DFT results

rVV10 gives Hf3TiS5Se3 [Cm] a heat of formation of -1.47 eV atom⁻¹.

DFT-r2SCAN predicts that the (001) surface of TiPdSi [Pnma] (3.7 Å film) has a specific surface energy of 2.21 J/m2.